DFT results

Calculations on interstitial C solute at the Σ33 (-2 -13 5)/(-3 -3 2) asymmetric grain boundary of bcc Mo, θ = 33.6° (number 3 of 76 candidate sites, most stable first, ranked by a machine-learned force field, solute areal density 0.72 nm⁻²) with RPBE (remark: not checked against measurements) yield a ΔE_seg (reference: solute at its most stable site in bulk Mo, negative = favourable) of -2.03 eV.